First-principles data

| crystal | case | method | remark | result |
|---|---|---|---|---|
| m-HfO2(-111) with surface hydroxyls present as bridging OH (2.3 nm⁻²) and terminal OH (2.3 nm⁻²) | reaction O-[C3H9Si]* + MoCl5 → O-MoCl4* + [C3H9Si]Cl at a full inhibitor layer of (dimethylamino)trimethylsilane (bound by SiMe3(NMe2) + H* → SiC3H9* + C2H7N; 3.1 per nm²), less one molecule per cell,, 1.31 nm² cell, gas at 10 Pa | transition-state theory on optB88-vdW//r²SCAN+rVV10 | not checked against measurements; other bonds change too; the reference layer relaxed to a lower form; with estimated vibrations | base-10 logarithm of the unimolecular rate constant from the adsorbed state in s⁻¹ at 400 °C 7.1 |
| a-Si3N4 with 4.3 NH2/nm² and 4.3 NH/nm² | reaction Mo(CO)6 → Mo(CO)5* + CO at a full inhibitor layer of octylphosphonic acid (bound by OctPO3H2 + NH2* → PC8H18O3* + NH3; 4.3 per nm²), less one molecule per cell,, 1.16 nm² cell, gas at 10 Pa | transition-state theory on ωB97M-V//r²SCAN+rVV10 | not checked against measurements; a structure isn't fully relaxed; from a constrained structure, not a true saddle; its edge-sharing tetrahedra may be unusually reactive; one patch of a glass that a learned potential made; the reference layer relaxed to a lower form; the slab has a lower form; with estimated vibrations | base-10 logarithm of the unimolecular rate constant from the adsorbed state in s⁻¹ at 250 °C -45.4 |
| amorphous SiO2 with 4.1 OH per nm² | reaction O-H* + Ru(tmm)(CO)3 → O-Ru(CO)3(tmm·H)* (Ru(tmm)(CO)3 = tricarbonyl(trimethylenemethane)ruthenium) at a full inhibitor layer of benzoic acid (bound by PhCOOH + OH* → C7H5O2* + H2O; 3.4 per nm²), less one molecule per cell,, 1.45 nm² cell, gas at 10 Pa | transition-state theory on ωB97M-V//r²SCAN+rVV10 | not checked against measurements; one patch of a glass that a learned potential made; the slab has a lower form; with estimated vibrations | base-10 logarithm of the unimolecular rate constant from the adsorbed state in s⁻¹ at 250 °C -5.3 |
| clean Cu(111) | reaction [C5H7O2]* + Ru(chd)(CO)3 → [C5H7O2]Ru(chd)(CO)2* + CO (Ru(chd)(CO)3 = tricarbonyl(1,3-cyclohexadiene)ruthenium) at a full inhibitor layer of acetylacetone (enol) (bound by Hacac → C5H7O2* + ½ H2; 2.7 per nm²), less one molecule per cell,, 1.48 nm² cell, gas at 10 Pa | transition-state theory on optB88-vdW//r²SCAN+rVV10 | not checked against measurements; from a constrained structure, not a true saddle; with estimated vibrations | base-10 logarithm of the unimolecular rate constant from the adsorbed state in s⁻¹ at 250 °C 2.0 |
| bare Ru(0001) | reaction [C2F3O2]* + HfCl4 → Cl* + [C2F3O2]HfCl3* at a full inhibitor layer of CF3COOH (bound by CF3COOH → C2O2F3* + ½ H2; 6.3 per nm²), 1.57 nm² cell, gas at 10 Pa | transition-state theory on rev-vdW-DF2//r²SCAN+rVV10 | not checked against measurements; from a constrained structure, not a true saddle; the top may be a constrained point on the way into the layer; with estimated vibrations | base-10 logarithm of the unimolecular rate constant from the adsorbed state in s⁻¹ at 250 °C -10.7; log10(k_−1/s⁻¹) for the reverse step at 250 °C -9.9; log10 of the probability of reaction per gas-surface collision at 250 °C -25.7 |
| amorphous MoO3 surface bearing 4.1 OH groups per square nanometer, a model of the native oxide on Mo metal | reaction RuCp2 → Ru(C5H5)* + C5H5* (RuCp2 = bis(cyclopentadienyl)ruthenium), 1.46 nm² cell, gas at 10 Pa | transition-state theory on optB88-vdW//r²SCAN+rVV10 | r2SCAN+rVV10 missed its lab check on sticking probabilities; a higher saddle may lie on the way; a lower path may exist; a structure isn't fully relaxed; an electron probably moves on adsorption; its electronic state is in doubt; one patch of a glass that a learned potential made; the adsorbed molecule is an ion; the path was followed in a higher electronic state; the saddle covers only part of the step; with estimated vibrations | base-10 logarithm of the unimolecular rate constant from the adsorbed state in s⁻¹ at 250 °C -14.1 |
| clean W(110) | reaction MoF6 → MoF5* + F* at a full inhibitor layer of ethanol (bound by EtOH → C2H5O* + ½ H2; 6.7 per nm²), less one molecule per cell,, 1.48 nm² cell, gas at 10 Pa | transition-state theory on optB88-vdW//r²SCAN+rVV10 | not checked against measurements; each molecule is taken to wait as the bound ion; from a constrained structure, not a true saddle; the adsorbed precursor is ionized, so this holds only at about one per cell; the inhibitors move aside, over an unknown barrier; the reference layer relaxed to a lower form; the top may be a constrained point on the way into the layer; with estimated vibrations | base-10 logarithm of the unimolecular rate constant from the adsorbed state in s⁻¹ at 400 °C 3.5 |
| disordered RuO2 layer on Ru(0001), with 3.8 OH per nm² (a model of ruthenium's native oxide) | reaction Ru(EtCp)2 → C14H17Ru* + H* (by C-H scission; Ru(EtCp)2 = bis(ethylcyclopentadienyl)ruthenium) at a full inhibitor layer of butylphosphonic acid (bound by BuPO3H2 + OH* → PC4H10O3* + H2O; 3.8 per nm²), less one molecule per cell,, 1.57 nm² cell, gas at 10 Pa | transition-state theory on rev-vdW-DF2//r²SCAN+rVV10 | not checked against measurements; a higher saddle may lie on the way; an unconfirmed saddle; its electronic state is in doubt; one patch of a glass that a learned potential made; the reference layer relaxed to a lower form; with estimated vibrations | base-10 logarithm of the unimolecular rate constant from the adsorbed state in s⁻¹ at 250 °C -8.7 |
| clean NiAl(110) surface | reaction [C4H9S]* + Ru(EtCp)2 → EtCp* + [C4H9S]Ru(EtCp) (Ru(EtCp)2 = bis(ethylcyclopentadienyl)ruthenium) at a full inhibitor layer of butanethiol (bound by BuSH → C4H9S* + ½ H2; 6.5 per nm²), less one molecule per cell,, 0.92 nm² cell, gas at 10 Pa | transition-state theory on rev-vdW-DF2//r²SCAN+rVV10 | not checked against measurements; a lower path may exist; an inhibitor lifts off the surface, over an unknown barrier; from a constrained structure, not a true saddle; the reference layer relaxed to a lower form; with estimated vibrations | base-10 logarithm of the unimolecular rate constant from the adsorbed state in s⁻¹ at 250 °C -46.6 |
| Si(110), with one H on each top Si atom | reaction RuCp2 → Ru(C5H5)* + C5H5* (opening one of the surface's Si-Si bonds; RuCp2 = bis(cyclopentadienyl)ruthenium), 1.25 nm² cell, gas at 10 Pa | transition-state theory on optB88-vdW//r²SCAN+rVV10 | r2SCAN+rVV10 missed its lab check on sticking probabilities; from a constrained structure, not a true saddle; with estimated vibrations | base-10 logarithm of the unimolecular rate constant from the adsorbed state in s⁻¹ at 250 °C -17.0 |
| bare C54-TiSi2(001) slab | reaction HfCp(OMe)3 → Hf(C5H5)(OMe)2* + OMe* (HfCp(OMe)3 = (cyclopentadienyl)trimethoxohafnium), 1.57 nm² cell, gas at 10 Pa | transition-state theory on rev-vdW-DF2//r²SCAN+rVV10 | this method missed its lab check on sticking probabilities; other bonds change too; the slab has a lower form | base-10 logarithm of the unimolecular rate constant from the adsorbed state in s⁻¹ at 250 °C 8.2 |
| amorphous Al2O3 with 7.2 OH per nm² | reaction GaCl3 → GaCl2* + Cl* at a full inhibitor layer of aniline (bound by aniline + OH* → C6H6N* + H2O; 4.5 per nm²), less one molecule per cell,, 1.11 nm² cell, gas at 10 Pa | transition-state theory on HSE06-D3(BJ)//r²SCAN+rVV10 | not checked against measurements; from a constrained structure, not a true saddle; one patch of a glass that a learned potential made; the slab has a lower form; the top may be a constrained point on the way into the layer; with estimated vibrations | base-10 logarithm of the unimolecular rate constant from the adsorbed state in s⁻¹ at 250 °C 10.4 |
| hydroxylated wurtzite ZnO(0001), with 5.6 bridging OH per nm² | reaction Ru(EtCp)2 → Ru(EtCp)* + EtCp* (Ru(EtCp)2 = bis(ethylcyclopentadienyl)ruthenium) at a full inhibitor layer of aniline (bound by aniline + OH* → C6H6N* + H2O; 4.9 per nm²), 1.44 nm² cell, gas at 10 Pa | transition-state theory on rev-vdW-DF2//r²SCAN+rVV10 | not checked against measurements; from a constrained structure, not a true saddle; the polar slab has an unscreened field; with estimated vibrations | base-10 logarithm of the unimolecular rate constant from the adsorbed state in s⁻¹ at 250 °C -78.5 |
| bare cubic TaN(100), distorted | reaction [C6H6N]* + Ta(NMe2)5 → NMe2* + [C6H6N]Ta(NMe2)4* (Ta(NMe2)5 = pentakis(dimethylamido)tantalum) at a full inhibitor layer of aniline (bound by aniline → C6H6N* + ½ H2; 3.9 per nm²), less one molecule per cell,, 1.54 nm² cell, gas at 10 Pa | transition-state theory on rev-vdW-DF2//r²SCAN+rVV10 | not checked against measurements; from a constrained structure, not a true saddle; its electronic state is in doubt; the ideal slab's distortion is peculiar to this cell; with estimated vibrations | base-10 logarithm of the unimolecular rate constant from the adsorbed state in s⁻¹ at 250 °C -48.7 |
| clean TiN(100) surface | reaction [C8H18O3P]* + Ru(tmm)(CO)3 → [C8H18O3P]Ru(tmm)(CO)2* + CO (Ru(tmm)(CO)3 = tricarbonyl(trimethylenemethane)ruthenium) at a full inhibitor layer of octylphosphonic acid (bound by OctPO3H2 → PC8H18O3* + ½ H2; 5.0 per nm²), less one molecule per cell,, 1.78 nm² cell, gas at 10 Pa | transition-state theory on rev-vdW-DF2//r²SCAN+rVV10 | not checked against measurements; from a constrained structure, not a true saddle; its electronic state is in doubt; with estimated vibrations | base-10 logarithm of the unimolecular rate constant from the adsorbed state in s⁻¹ at 250 °C -27.3 |
| wz-CoO(0001) with 5.7 bridging OH nm⁻², as a model of the native oxide on cobalt | reaction O-H* + RuCpEt(CO)2 → O-Ru(C5H5)(CO)2* + C2H6 (RuCpEt(CO)2 = dicarbonyl(cyclopentadienyl)(ethyl)ruthenium), 1.40 nm² cell, gas at 10 Pa | transition-state theory on HSE06-D3(BJ)//r²SCAN+rVV10 | r2SCAN+rVV10 missed its lab check on sticking probabilities; with estimated vibrations | base-10 logarithm of the unimolecular rate constant from the adsorbed state in s⁻¹ at 250 °C -4.3 |
| clean Co(0001) | reaction Ru(EtCp)2 → Ru(EtCp)* + EtCp* (Ru(EtCp)2 = bis(ethylcyclopentadienyl)ruthenium) at a full inhibitor layer of bis(dimethylamino)dimethylsilane (bound by SiMe2(NMe2)2 → SiC6H17N2* + ½ H2; 0.7 per nm²), 1.47 nm² cell, gas at 10 Pa | transition-state theory on r²SCAN+rVV10 | not checked against measurements; from a constrained structure, not a true saddle; the inhibitors move aside, over an unknown barrier; with estimated vibrations | base-10 logarithm of the unimolecular rate constant from the adsorbed state in s⁻¹ at 250 °C 9.5 |
| amorphous Ta2O5 with 4.7 OH per nm², carrying the product of Mo(cht)(CO)3 → Mo(cht)(CO)2* + CO | reaction Mo(cht)(CO)2* + H2 → MoH(CO)2(cht·H)* (with further changes of bonds), 1.27 nm² cell, gas at 10 Pa | transition-state theory on ωB97M-V//r²SCAN+rVV10 | not checked against measurements; a higher saddle may lie on the way; one patch of a glass that a learned potential made; other bonds change too; the slab has a lower form | base-10 logarithm of the unimolecular rate constant from the adsorbed state in s⁻¹ at 250 °C -4.4 |
| O-precovered Mo(110) (θ = 0.5 ML, threefold hollows, 2×1 structure) | reaction RuCp2 → C10H9Ru* + H* (by C-H scission, with the H going to the surface's O; RuCp2 = bis(cyclopentadienyl)ruthenium), 1.12 nm² cell, gas at 10 Pa | transition-state theory on rev-vdW-DF2//r²SCAN+rVV10 | this method missed its lab check on sticking probabilities; with estimated vibrations | base-10 logarithm of the unimolecular rate constant from the adsorbed state in s⁻¹ at 250 °C 7.5 |